DFT-r2SCAN gives ZrO2 (space group P42/nmc) (tetragonal structure, in tension along [100], other stresses relaxed) (remark: past the first instability in r2SCAN) a volume change (at 2.5% tensile strain) of 0.9 %, a volume change (at 5% tensile strain) of 1.9 %, a volume change (at 7.5% tensile strain) of 3.3 %, a volume change (at 10% tensile strain) of 4.9 %, a volume change (at 12.5% tensile strain) of 6.9 % and a volume change (at 15% tensile strain) of 9.5 %.
r2SCAN+rVV10 gives the band of the Hf-Cl stretch of Cl bonded to Hf and Ru (2 modes per cell) at the reacting site after the step HfCl4 → HfCl3* + Cl* on bare Ru(0001) surface (simulation cell of 1.0 nm²) (remark: not checked against measurements; the product may have lower forms) an infrared intensity (per cell, field normal to the surface) of 1.8 km/mol.
optB86b-vdW on r2SCAN geometries predicts that Hf diffusing by the vacancy mechanism in Os-Al compound OsAl (space group Pm3̄m) (Al-site substitutional–vacancy pair, vacancy also on the Al site) (remark: not checked against measurements; activation energies built on it missed their lab check) has a migration barrier (in all three dimensions) of 4.09 eV and a top of the highest hop in which the guest moves (above the lowest guest-vacancy pair) of 4.09 eV.
DFT-PBEsol predicts that the band of the W-Cl stretch of Cl bonded to W (one mode per cell) at the reacting site after the step WCl5 → WCl4* + Cl* on bare Ir(111) (1.0 nm² cell) (remark: such values missed their lab check in r2SCAN+rVV10; the product may have lower forms) has a harmonic wavenumber of 367 cm-1.
DFT-r2SCAN gives K migration by the vacancy mechanism in HfB2 (space group P6/mmm) (on Hf's site, paired with a vacancy of Hf) (remark: not checked against measurements; activation energies built on it missed their lab check) a migration barrier (within the (001) plane) of 5.40 eV, a upper bound on the migration barrier (in all three dimensions) of 8.74 eV and a top of the highest hop in which the guest moves (above the lowest guest-vacancy pair) of 1.99 eV.
r2SCAN+rVV10 gives hafnium sulfide (HfS₂) (space group P3̄m1) (1T, (0001)[1̄100] shear, other stresses relaxed) (remark: the indices depend on the axes' setting, which may be turned 180° about c from the usual one) a true shear stress (at 17.5% shear strain) of 0.80 GPa.
LAK ΔSCF on r2SCAN geometries gives a Ga atom (with a share of the trapped electrons; neighbours O at 1.84, 1.87 and 1.98 Å; nearest metal Ga at 2.43 Å; 1.54 Å from the defect) at an O vacancy holding one H (charge -1; as H on metal; the missing O was bonded to 3 Ga; nearest metals Ga at 1.5 Å, Ga at 1.5 Å, Ga at 1.8 Å, Ga at 3.3 Å and Ga at 3.5 Å) in amorphous gallium-zinc oxide (5:1 Ga:Zn) (remark: not checked against measurements; a learned potential made the glass; metals trap two of the electrons; without the cell's charged background, about 0.2 eV higher per unit of positive charge) a core-level Ga 2p binding-energy shift (relative to its element's mean in the defect-free film) of -0.43 eV.
HSE06 on r2SCAN geometries gives a Ga atom (bonded to 4 O; 3.47 Å from the defect) at an O vacancy holding one H (charge +1; as H on metal; the missing O was bonded to 3 Ga; nearest metals Ga at 1.8 Å, Ga at 2.0 Å, Ga at 2.5 Å, Ga at 3.4 Å and In at 3.6 Å) in amorphous 1:4:1 indium-gallium-zinc oxide (remark: such values missed their lab check; a learned potential made the glass) a quadrupole coupling C_Q of ⁷¹Ga of -23.3 MHz.
HSE06-D3(BJ)//r2SCAN+rVV10 predicts that the reaction GeH4(g) + H* → GeH3* + H2(g) (exchange with a surface group; the molecule's H atom bonds to the surface group's H atom, and the rest of the molecule stays on the surface) at a surface Ga atom on GaN(0001):H (θ(H) = 3/4, in-plane cell area 1.05 nm²) (remark: not checked against measurements) has a reaction energy (from the separated reactants to the adsorbed products, before desorption) of -0.53 eV and a desorption energy of the gaseous product of -0.01 eV.
DFT-HSE06 gives Sn on In's site with added F near the interface of amorphous HfO2 on amorphous In2O3 (3.0 Å into the amorphous In2O3 from interface 1) (remark: one site in one model; the glass itself may hold the carrier; involves a charge at which the stack's own anions bond to each other; this method missed its lab check) a transition level above valence band of amorphous In2O3 (+2/0) of 1.12 eV.
optB88-vdW//rev-vdW-DF2 predicts that CHCCHCHCHCC* → CCCHCHCHCC* + H* on Rh(100) (remark: the same calculation in rev-vdW-DF2 missed its lab check) has an activation barrier from the adsorbed reactant of 0.98 eV.
optB88-vdW//rev-vdW-DF2 predicts that the reaction Hf(NH2)CpCl* → Hf(NH2)Cl* + (Cp)* on Hf/N-terminated HfN(100) (remark: the same calculation in rev-vdW-DF2 missed its lab check; a much lower path may exist) has an activation barrier from the adsorbed reactant of 1.24 eV.